Simulation summary

monoclinic Ga<sub>2</sub>SeS (P2<sub>1</sub>/m) was studied in r²SCAN+D3(BJ), where its cell volume per atom equals 23.1 Å^3/atom.